Compound & Symmetry & Method & Direct absorption onset at α = 1 μm⁻¹ [eV] & Theoretical absorption threshold measured from the band-gap energy [eV] & Direct absorption onset at α = 10 μm⁻¹ [eV] & α at 589 nm (direct transitions only) [per μm] & Ideal PCE at 0.5 μm absorber thickness (direct transitions only) [%] \\
\hline
RbGaO2 & I-42d & r²SCAN shifted to the HSE06 gap & 4.90 & 0.06 & 5.52 & 0.00 & 0.0 \\
Cs$_{4}$PdGe$_{2}$O$_{7}$ & P-1, #2 & r²SCAN shifted to the HSE06 gap & 5.20 & 1.24 & 5.48 & 0.00 & 0.0 \\
Cs2LiAgCl4 & P4mm & r²SCAN+rVV10 shifted to the HSE06 gap & 5.09 & 0.94 & 5.99 & 0.00 & 0.0 \\
C14H9O10S2Yb & P-1 & r²SCAN+rVV10 shifted to the HSE06 gap & 3.88 & 0.57 & 5.13 & 0.00 & 0.4 \\
NaPbB$_{5}$O$_{9}$ & P2$_{1}$/c, #14 & r²SCAN shifted to the HSE06 gap & 5.97 & 0.03 & 6.42 & 0.00 & 0.0 \\
sodium lithium chloride (NaLi$_{2}$Cl$_{3}$) & I4/mmm, #139 & r²SCAN shifted to the HSE06 gap & 7.17 & 0.02 & 7.74 & 0.00 & 0.0 \\
rubidium copper bromide (Rb$_{2}$CuBr$_{3}$) & Pnma, #62 & r²SCAN+rVV10 shifted to the HSE06 gap & 3.74 & 0.08 & 4.62 & 0.00 & 0.4 \\
Fr2NaCrH6 & P-3m1 & r²SCAN shifted to the HSE06 gap & 5.03 & 0.31 & 5.73 & 0.00 & 0.0 \\
AuScAs$_{2}$O$_{7}$ & C2, #5 & r²SCAN shifted to the HSE06 gap + spin-orbit coupling & 3.56 & 0.60 & 4.73 & 0.00 & 1.0 \\
C$_{15}$H$_{11}$Cl$_{2}$NO$_{4}$ & P-1, #2 & r²SCAN+rVV10 shifted to the HSE06 gap & 3.19 & 0.38 & 4.38 & 0.00 & 2.4 \\
C$_{12}$H$_{11}$CdN$_{5}$O$_{6}$ & P-1, #2 & r²SCAN+rVV10 shifted to the HSE06 gap & 4.49 & 0.02 & 5.19 & 0.00 & 0.0 \\
thallium calcium bromide (Tl$_{2}$Ca$_{3}$Br$_{8}$) & C2/m, #12 & r²SCAN+rVV10 shifted to the HSE06 gap & 5.09 & 0.09 & 5.26 & 0.00 & 0.0 \\